Computed values

Compound	Symmetry	Functional	Result
MoN	#194	phonons alone in r2SCAN, at 300 K	mean free path of electrons at 300 K in r2SCAN, with any correction for spin-orbit coupling 4.5 nm; phonon-limited resistivity at 300 K in r2SCAN, with any correction for spin-orbit coupling 18.77 μΩ cm
Y2N	#166	phonons alone in r2SCAN, at 300 K	mean free path of electrons at 300 K in r2SCAN, with any correction for spin-orbit coupling 3.8 nm; phonon-limited resistivity at 300 K in r2SCAN, with any correction for spin-orbit coupling 45.94 μΩ cm
Zr2Al5Si	#12	phonons alone in r2SCAN, at 300 K	mean free path of electrons at 300 K in r2SCAN, with any correction for spin-orbit coupling 20.4 nm; phonon-limited resistivity at 300 K 11.62 μΩ cm
Y4Sb3Te5	Pmm2	the Boltzmann equation for a metal (on r2SCAN's electron-phonon coupling, with PBEsol's spin-orbit correction)	mean free path of electrons at 300 K in r2SCAN, with any correction for spin-orbit coupling 13.7 nm; phonon-limited resistivity at 300 K in r2SCAN, with any correction for spin-orbit coupling 23.37 μΩ cm; resistivity at 300 K of a square wire 8 nm wide in r2SCAN, with any correction for spin-orbit coupling 45.0 μΩ cm; Drude lifetime of the electrons at 300 K in r2SCAN, with any correction for spin-orbit coupling 10.6 fs; ratio of the highest to the lowest resistivity by direction 52.23; phonon-limited resistivity at 300 K along the best direction 15.46 μΩ cm
La3Ni4P4	#71	phonons alone in r2SCAN, at 300 K	mean free path of electrons at 300 K in r2SCAN, with any correction for spin-orbit coupling 2.8 nm; phonon-limited resistivity at 300 K in r2SCAN, with any correction for spin-orbit coupling 136.46 μΩ cm
Zr2CuGa3	#8	phonons alone in r2SCAN, at 300 K	mean free path of electrons at 300 K in r2SCAN, with any correction for spin-orbit coupling 7.1 nm; phonon-limited resistivity at 300 K in r2SCAN, with any correction for spin-orbit coupling 30.56 μΩ cm